r2SCAN+rVV10 run on fcc Cu(100) covered by tetragonal CoGa3(100), lattice match 4 finished: work of separation = 2.56 J m-2, shortest interatomic distance across the interface = 2.36 Å, contact potential difference Φ(CoGa3) − Φ(Cu) = -0.177 eV
r2SCAN+rVV10 run on tetragonal Bi2O2Se(103) covered by trigonal Sb2Te(0001) (remark: this method failed a lab check: work of separation) finished: work of separation = 0.432 J m-2
r2SCAN+rVV10 run on cubic Y2O3(110) covered by trigonal Tm2O2S(01-11) finished: work of separation = 1.76 J m-2, shortest interatomic distance across the interface = 2.22 Å, interface dipole potential step ΔV = 1.98 eV
r2SCAN+rVV10 run on P63mc CdS(10-10) on P-4m2 HgCdTe2(001) [zincblende (100)] finished: work of separation = 0.372 J m-2, shortest interatomic distance across the interface = 2.68 Å, interface dipole potential step ΔV = 0.660 eV
r2SCAN+rVV10 run on post-perovskite CaPtO3(010) covered by orthorhombic LaRh(001) (remark: this method failed a lab check: work of separation) finished: work of separation = 4.59 J m-2
r2SCAN+rVV10 run on tetragonal CoPt(001) covered by hexagonal Zr(0001) finished: work of separation = 5.50 J m-2, shortest interatomic distance across the interface = 2.69 Å, contact potential difference Φ(Zr) − Φ(CoPt) = -0.780 eV
r2SCAN+rVV10 run on P-3m1 HfTe2(0001) on Pm-3m TaIr3(111) finished: work of separation = 1.44 J m-2, shortest interatomic distance across the interface = 2.67 Å, contact potential difference Φ(HfTe2) − Φ(TaIr3) = -0.375 eV
r2SCAN+rVV10 run on hexagonal TaSi2(0001) covered by C49 ZrSi2(021) finished: work of separation = 2.97 J m-2, shortest interatomic distance across the interface = 2.37 Å, contact potential difference Φ(ZrSi2) − Φ(TaSi2) = 0.647 eV
r2SCAN+rVV10 run on cubic CdSe(100) covered by B1 ErAs(100) (remark: this method failed a lab check: work of separation) finished: work of separation = 0.626 J m-2
r2SCAN+rVV10 run on cubic CsPbCl3(100) covered by TiSi2(010) (Cmcm) (remark: this method failed a lab check: work of separation) finished: work of separation = 1.16 J m-2
r2SCAN+rVV10 run on cubic GaAs(111)A covered by benitoite-type BaTiSi3O9(0001), lattice match 2 finished: work of separation = 1.28 J m-2, shortest interatomic distance across the interface = 1.81 Å, interface dipole potential step ΔV = 0.299 eV
r2SCAN+rVV10 run on K(110) bonded to Al-terminated 211 MAX-structured V2AlC(0001) finished: work of separation = 0.850 J m-2, W_adh (upper limit 2 × metal surface energy) = 0.265 J m-2, Young–Dupré contact angle = 0 °, equilibrium interfacial distance d0 = 3.15 Å
r2SCAN+rVV10 run on R-3m KPrO2(10-14) on Aea2 Si2CN4(100) finished: work of separation = 1.34 J m-2, shortest interatomic distance across the interface = 1.62 Å, interface dipole potential step ΔV = -2.81 eV
r2SCAN+rVV10 run on tetragonal Zr2Ni(101) covered by tetragonal WSi2(101) finished: work of separation = 4.24 J m-2, shortest interatomic distance across the interface = 2.31 Å, contact potential difference Φ(WSi2) − Φ(Zr2Ni) = 1.60 eV
r2SCAN+rVV10 run on hexagonal TaB2(10-12) covered by tetragonal Ti5Se4(110) finished: work of separation = 1.87 J m-2, shortest interatomic distance across the interface = 2.34 Å, contact potential difference Φ(Ti5Se4) − Φ(TaB2) = -0.521 eV
r2SCAN+rVV10 run on P-3m1 CaZn2As2(0001) on I4/mmm Ca2ZnN2(001), fit 2 finished: work of separation = 1.27 J m-2, shortest interatomic distance across the interface = 1.95 Å, interface dipole potential step ΔV = 3.00 eV
r2SCAN+rVV10 run on cubic CaO(100) covered by trigonal MgBr2(0001) finished: work of separation = 0.266 J m-2, shortest interatomic distance across the interface = 3.26 Å, interface dipole potential step ΔV = -0.252 eV
r2SCAN+rVV10 run on Pm-3m ScPt3(100) on Cmce FeSi2(110) (remark: this method failed a lab check: work of separation) finished: work of separation = 3.87 J m-2
r2SCAN+rVV10 run on trigonal SiO2(01-11) covered by cubic SrTe(100) finished: work of separation = 0.508 J m-2, shortest interatomic distance across the interface = 2.24 Å, interface dipole potential step ΔV = -0.833 eV
r2SCAN+rVV10 run on Pm-3n Cr3Si(110) on Im-3 CoSb3(110) (remark: this method failed a lab check: work of separation) finished: work of separation = 3.73 J m-2
r2SCAN+rVV10 run on TiSi2(010) (Fddd) covered by tetragonal TiH2(101), lattice match 2 finished: work of separation = 2.29 J m-2, shortest interatomic distance across the interface = 1.93 Å, contact potential difference Φ(TiH2) − Φ(TiSi2) = -0.350 eV
r2SCAN+rVV10 run on cubic InSb(100) covered by chalcopyrite MgGeP2(110) finished: work of separation = 0.904 J m-2, shortest interatomic distance across the interface = 2.49 Å, interface dipole potential step ΔV = 0.234 eV
r2SCAN+rVV10 run on rhombohedral Bi2Te2Se(0001) covered by hexagonal Mg(0001) (remark: this method failed a lab check: work of separation) finished: work of separation = 0.467 J m-2
r2SCAN+rVV10 run on monoclinic Te2O5(100) covered by tetragonal AgLaOS(001) finished: work of separation = 1.15 J m-2, shortest interatomic distance across the interface = 2.16 Å, interface dipole potential step ΔV = -3.25 eV